When Cr2 Ni9 W1 [P-3m1, trigonal] is calculated with r2SCAN meta-GGA, the density is 10.02 g/cm³, the mean distance to the nearest neighbour is 2.505 Å, the lattice constant a is 5.035 Å, the lattice constant c is 6.163 Å, the mean distance from Cr to its 12 nearest neighbours is 2.519 Å and the mean distance from W to its 12 nearest neighbours is 2.512 Å. When CoNi3Al2 [P2/m] is calculated with HISS (remark: doubtful: it relaxed to a cell whose proportions differ from the given one's by over 8%), the calculated band gap is 0.00 eV. We ran DFT (PBEsol) on As2 Cr1 [P63/mmc, hexagonal] and found that its volume is 16.7 Å³/atom. We ran HSE06 hybrid DFT on Ce1 Mn1 Si1 [P4/nmm, tetragonal] and found that its calculated band gap is 0.00 eV. When Ag2 Li1 Mg4 [R-3m, rhombohedral] is calculated with DFT (PBEsol), the elastic constant C33 is 66.12 GPa, the elastic constant C44 is 15.74 GPa, the Poisson's ratio (Hill average) is 0.329, the longitudinal speed of sound in a polycrystal is 4.333 km/s, the transverse speed of sound in a polycrystal is 2.186 km/s and the elastic Debye temperature is 270.1 K. We ran PET-MAD-S 1.6 (machine-learned potential) on S1 Sr3 Te2 [I4/mmm, tetragonal] and found that its lowest optical phonon at the zone centre (negative if imaginary) is 45.70 cm⁻¹. When S1 Se4 Sr5 [I4/mmm, tetragonal] (1 GPa) is calculated with revTPSS, the volume is 29.6 Å³/atom. When Cu2 Ge1 S3 [Imm2, orthorhombic] ([001] axis strained by +2.4%, remaining dimensions unchanged) is calculated with CHGNet 0.3.0 (machine-learned potential) (remark: without LO-TO splitting), the top optical phonon is 271 cm-1.